DFT results

r2SCAN gives Mo₂BaRb₂O₈ (R3̄m) a quadrupole coupling size (Ba) of 114 MHz, a highest NQR line (Ba) of 57.2 MHz, a field gradient Vzz (Mo) of 2.45 ×10²¹ V/m², a field gradient's asymmetry (Mo) of 0.00, a quadrupole coupling size (Mo) of 1.30 MHz and a highest NQR line (Mo) of 0.390 MHz.
r2SCAN predicts that KAsO₃ (Pbcn) has an energy above hull of 0.0 meV/atom, a cohesive energy of 4.12 eV/atom and a density of 3.35 g/cm³.